DFT results

F-43m InSb(110) grown on Fm-3m NaI(110), fit 3 / r2SCAN+rVV10 / work of interfacial separation: 0.502 J m-2 / shortest interatomic distance across the interface: 3.09 Å / potential step due to the interface dipole: 0.635 eV
R3m RbIO3(11-20) grown on R-3m CdCN2(01-12) / r2SCAN+rVV10 / work of interfacial separation: 0.571 J m-2 / shortest interatomic distance across the interface: 2.32 Å / potential step due to the interface dipole: -0.343 eV
Fm-3m SrF2(110)/P63/mmc WSe2(0001) / r2SCAN+rVV10 with HSE06 band edges / valence band lineup (SrF2 measured from WSe2): -3.44 eV / conduction band lineup (SrF2 measured from WSe2): 4.22 eV
1L-MoxW1−xSe2 (x = 0.5)/1L-HfSeS / HSE06 with r2SCAN's spin-orbit shift / computed energy gap of HfSeS: 1.41 eV / computed energy gap of Mo0.5W0.5Se2: 1.76 eV
monolayer WSSe (S side down) on Ti(11-20) / r2SCAN+rVV10 with HSE06 band edges (remark: the sheet didn't stay whole; this method failed a lab check: a barrier's change between two contacts, against spectra) / φBn: 0.849 eV / φBp: 1.08 eV
Cmcm Zr3AlN(021) grown on P42/mnm GeO2(110) / r2SCAN+rVV10 (remark: this method failed a lab check: work of separation) / work of interfacial separation: 3.06 J m-2
β-(AlxGa1−x)2O3 (x = 0.125)/β-(AlxGa1−x)2O3 (x = 0.75) heterojunction, pseudomorphic on β-Al0.75Ga1.25O3(001) / a dielectric-dependent hybrid + SOC (remark: this method failed a lab check: barrier for holes) / valence band lineup (β-Al0.25Ga1.75O3 measured from β-Al1.5Ga0.5O3): 0.265 eV
ZnS(110) with a NiSi overlayer / r2SCAN with HSE06 band edges (remark: this method failed a lab check: a barrier's change between two contacts on one III–V crystal; this method failed a lab check: a barrier's change between two nitrides or other such compounds on Si or Ge) / φBn: 1.55 eV / φBp: 1.81 eV
film of Ir(001) on MgCO3(10−14) / r2SCAN+rVV10 (remark: this method failed a lab check: a work of adhesion's change between two substrates) / work of separation (WoS): 0.800 J m-2 / adhesion work (no more than twice the surface energy of the metal): 0.801 J m-2 / wetting angle: 141 degrees
Tl3Sr2YO8 (Pmc21, #26) / DFT (r2SCAN) / bulk modulus B: 120 GPa
PbGe2O6 (P-31m) / derived from HSE06 and from an estimate of the branch point (r2SCAN) / shifted branch-point energy relative to the conduction band minimum: 1.830 eV
I4/mcm CuAl2(101) on Fm-3m VH2(111) / r2SCAN+rVV10 / work of interfacial separation: 1.89 J m-2 / shortest interatomic distance across the interface: 1.72 Å / contact potential Vc: 0.155 eV